unpassivated silicon (100) in the p(2×2) tilted-dimer structure, surface Si atom (bonded to 3 Si, and to Mg of the adsorbate; 0.1 Å below the adsorbate-free surface's top heavy atom; one of 2 alike) beside the adsorbed product of the step MgCp2 → Mg(C5H5)* + C5H5*, adsorbed at an areal density of 0.85/nm²; r²SCAN+rVV10 (remark: the product may have lower forms); smallest bond length d(Si–Si): 2.37 angstrom; maximum bond distance r_max(Si–Si): 2.41 angstrom; Si(surface)-Mg(adsorbate) bond distance: 2.73 angstrom